DFT results

[r²SCAN] Ruddlesden-Popper Fe2Sr3O6 (I4/mmm) (remark: not the ground state): net magnetic moment μ = 0.9 μ_B/atom
[HSE06] MnCuCs2Cl6 (I4/mmm) (remark: doubtful): net magnetic moment μ = 0.4 μ_B/atom
[LDA] WRhO5 (Pmma): net magnetic moment μ = 0.0 μ_B/atom
[SOGGA11] Ni9Ca2Sr (R-3m): net magnetic moment μ = 0.2 μ_B/atom
[PBEsol] Mn6Rh5Pd (Cmmm), (010) surface, 12.7 Å film: net magnetic moment μ = 2.1 μ_B/atom
[HSE06] CoAuCu4Sn6 (P-3m1), (10-10) surface, 3.5 Å film: net magnetic moment μ = 0.1 μ_B/atom
[PBEsol+SOC] PdNiPt10 (Cm) (remark: doubtful): net magnetic moment μ = 0.1 μ_B/atom
[PBEsol] Fe6V7(10-11) slab (R-3m), 8.0 Å thick (remark: doubtful): net magnetic moment μ = 0.3 μ_B/atom